1L MoS₂ with 2.9 O_S substitutions per nm², recoil ejection of MoO2 from the surface, whole MoO₂ group kicked away from the surface along its normal, ligands shared with neighbours included, 4 Mo-S and 4 O-Mo surface bonds, Mo 1.66 Å below the topmost atom, 1.40 nm² slab cell at 0 K by r²SCAN -> average Mo-S bond length to the surface before the kick 2.41 Å, average O-Mo bond length to the surface before the kick 2.08 Å, mean r(Mo-O) in the group before the kick 2.09 Å, net Bader charge on the group before the kick -0.51 e, pre-recoil Bader charge QB of the Mo that receives the kick 1.37 e, mean Bader charge ⟨q_Mo⟩ of its bonding partners before the recoil 1.25 e